Calculations on Mo1 W3(010) surface (Cmmm, no. 65) (4.5 Å thin film) with GGA-PBE (remark: doubtful: it includes the strain energy of another functional's geometry) yield a surface energy of 3.02 J/m².

Calculations on the (010) surface of AuCu3Sn4 (C2/m) (8.4 Å film) with PET-OMat-S (machine-learned potential) yield a surface energy of 0.74 J/m².

Calculations on Nb1 S1 Se3 W1 (P3m1, no. 156) with r2SCAN+D3(BJ) yield a lattice constant a of 3.347 Å and a lattice constant c of 12.75 Å.

Calculations on S1 Se1 Zn2 (R3m, no. 160) with GLLB-SC yield a theoretical smallest direct gap of 2.691 eV.

With GGA-PBE, we obtain for Pb substituting for Ba (site 3 of 3) in Ba4Nb2O9 (P63/m) (1 in 8) (remark: doubtful: it includes the strain energy of another functional's geometry) a substitution energy of 3.89 eV.

With r²SCAN, we obtain for a neutral Zn-on-Mg antisite in Ag6 Mg1 Zn1 (P4/mmm, no. 123) (periodic cell with 32 atoms) a mean outward shift of the defect site's first shell of neighbours of -0.026 Å and a largest shift of a host atom of 0.045 Å.

Calculations on a neutral missing Se atom (site 1 of 5) in In6 S1 Se5 (Cm, no. 8) (36-atom supercell, referenced to the pure elements) with MACE-MPA-0+D3(BJ) (machine-learned potential) yield a formation energy of 2.30 eV.

Calculations on Mg3Li2Au (P-3m1) with MACE-MPA-0 (machine-learned potential) yield a bulk modulus of 42 GPa.

Calculations on the (100) surface of Pt3Au2Cu (C2/m) (8.6 Å film) with EAM (force field) yield a surface energy of 1.88 J/m².

Calculations on La substituting for K in Au4 K1 Sn2 (I4/mcm, no. 140) (sublattice concentration 1/4) with r²SCAN (remark: doubtful) yield a substitution energy of -0.85 eV.

Calculations on In2 P1 Sb1 (P3m1, no. 156) with GGA-PBEsol yield a lattice constant a of 4.362 Å, a lattice constant c of 7.212 Å, a density of 5.342 g/cm³, a mean distance to the nearest neighbour of 2.619 Å and a shortest distance between two atoms of 2.550 Å.

Calculations on a neutral missing Mo atom in B4 Cr1 Mo2 Ti1 (Amm2, no. 38) (periodic cell with 24 atoms) with AM05 yield a density of states within about 0.4 eV of the Fermi level of 0.472 states/eV per atom.